When KSeO4 (P-1, No. 2) (+1.5% uniaxial strain along [100]) is calculated with DSH, the computed direct band gap is 9.145 eV.
We ran DFT-PBEsol on ordered In2.5Ga0.5AlNP3 (Cm, No. 8) (+1% uniaxial strain along [001]) and found that its mean atomic volume is 20.9 Å^3/atom.
We ran TPSS on HfPd2Cu (P4/mmm, No. 123) (remark: doubtful: it includes the strain energy of another functional's geometry) and found that its energy relative to the I4/mmm phase is 83.97 meV per atom.
When Zr6MnSn2 (P-62m, No. 189) is calculated with DFT-PBEsol, the density of states within about 0.2 eV of the Fermi energy is 1.091 states/eV per atom, the modulus of rigidity (Hill average) is 42.90 GPa, the Young's modulus (Voigt–Reuss–Hill average) is 114.4 GPa, the elastic tensor component C11 is 170.2 GPa, the elastic tensor component C12 is 81.13 GPa and the elastic tensor component C13 is 98.73 GPa.
When chalcopyrite ZnGeAs2 is calculated with hybrid DFT (HSE06), the computed direct band gap is 1.054 eV. In the lab, it shows a band gap of 1.15 eV (chalcopyrite, 300 K).
When ordered Sc0.75In0.25N (Pm-3m, No. 221) (+2% biaxial strain in the (001) plane, other dimensions held) is calculated with DFT (LDA), the computed band gap Eg is 0.36 eV.
We ran r2SCAN+D3(BJ) on Sn2H7N3O2 (P-1, No. 2) (remark: doubtful) and found that its harmonic mean of the directional hole effective masses is 1.578 m₀.
We ran HSEsol on Cd3HgS3Se (P4/mmm) and found that its computed band gap Eg is 0.00 eV.
When LuNiSi (I41md) (on the lattice of CeNiSi) is calculated with LDA+U, the density of states within about 0.2 eV of the Fermi energy is 0.684 states/eV per atom.
When Fe3Ni4 (R3, No. 146) is calculated with MACE-MPA-0 (machine-learned potential), the elastic tensor component C44 is 64.88 GPa, the Hill-averaged Poisson ratio is 0.308, the longitudinal sound velocity vl (polycrystalline) is 5.774 km/s, the polycrystalline transverse sound velocity is 3.042 km/s and the Debye temperature from elastic constants is 449.7 K.
When ordered Hf1.5Zr1.5TaN (Fmmm, No. 69) (on the lattice of Zr3Ti3Ta2N2) is calculated with DFT-PBEsol, the density of states within about 0.2 eV of the Fermi energy is 0.627 states/eV per atom.
We ran HSE12s on CsMnFeCl6 (P-31c, No. 163) (remark: not the ground state) and found that its largest local spin magnetic moment μ_spin is 4.659 μ_B.
We ran rVV10 on Hf5ZrSe3 (R3, No. 146) and found that its density of states within about 0.2 eV of the Fermi energy is 0.399 states/eV per atom.
We ran DFT-PBEsol on Rh2ZnPdBi8 (I4/mmm) and found that its mean atomic volume is 25.4 Å^3/atom.
When Lu2SbBi (R-3m, No. 166) is calculated with hybrid DFT (HSE06), the density of states within about 0.2 eV of the Fermi energy is 0.100 states/eV per atom.
When Ba2UCdO6 (Fm-3m, No. 225) is calculated with DFT (r2SCAN), the mean atomic volume is 16.2 Å^3/atom.